Computed values

NbSiTi (No. 127) | r2SCAN meta-GGA | theoretical band-gap energy: 0.0 eV
CdClF (No. 129) | HSE06 hybrid DFT | theoretical band-gap energy: 3.9 eV